At the TASK on r2SCAN geometries level, AlP (F-43m) at a substitutional O doping level of 7.6×10²⁰ cm⁻³ (P-site dopant fraction x = 3.12%) (neutral dopants in a periodic supercell, lattice constants fixed at the undoped r2SCAN values, 3m site symmetry, without SOC) (remark: not checked against measurements) shows a theoretical center of gravity of the majority-spin in-gap impurity band relative to the valence-band maximum of 1.58 eV, a theoretical energy of the in-gap impurity band bottom in the majority-spin channel with respect to the valence band edge of 1.43 eV, a theoretical highest energy of the dopant-induced gap band in the majority spin channel with respect to the VBM of 1.63 eV, an occupancy of the majority-spin in-gap impurity band of 100 %, a projection of the spin-up (majority) in-gap impurity band onto the O atom of 13 % and a weight of the majority-spin in-gap impurity band on the neighbors of O of 36 %.